Calculated properties

crystal  symmetry  functional  remark  calculated VBM–CBM gap [eV]
BaCuBi  P63/mmc  HSE  -  0.24
K4NdEr3Se8  R-3m  HSE  4f levels left out  2.68
Mn3CrTe4  P-3m1  r²SCAN  -  0.00
Ti3ZnN  Cmcm  r²SCAN  -  0.00
Cr2F7  Imma  HSE  -  3.03
Mn3Pd12Si  P4/mmm  r²SCAN  -  0.00
YAsS3  Ama2  HSE  -  2.33
Rb2CdU2Se6  C2/m  HSE  -  2.22
Sr3MoO6  P1  HSE  -  3.66
Er2GeCl2  P-3m1  HSE  4f levels left out  0.36
C14H18Cl2N6O6Pd  P-1  HSE  -  3.33
Rb3Bi2PuTe6  C2/m  HSE  -  2.26
RbK2TcO4  I-42m  HSE  -  2.08
La6CP2S3  C2/m  r2SCAN+rVV10  -  0.00
gibbsite Al(OH)3  -  r2SCAN+rVV10  -  5.87
RuPt6Zn  P4/mmm  HSE  -  0.00
Sc3MnRh4  R-3m  r²SCAN  -  0.00
Ba2CuPuO6  I4/m  HSE  -  2.83
AlAsS4  I-4  HSE  -  2.67
V6O11F  Pm  HSE  -  1.06
LaY2  P-3m1  r²SCAN  -  0.00
Y2H2IBr3  P3m1  HSE  -  4.07
BaLaMnO4  Pnma  HSE  -  3.40
Ca4PNSe  Cmcm  HSE  -  1.69
CeCo(PO4)2  C2/m  r2SCAN+U  -  0.68
Sc4In3Si  Pmm2  r²SCAN  -  0.00
ordered MgTe0.5Se0.5  Cm  HSE  -  3.01
COSCl2  P21/c  HSE  -  4.30
BaCa2O3  P-3m1  HSE  -  3.86
Sr2ZnTaO6  P21/c  HSE  -  0.00
RhPd2Cu  R3m  HSE  -  0.00
NdPdTl  P-62m  r²SCAN  4f levels left out  0.00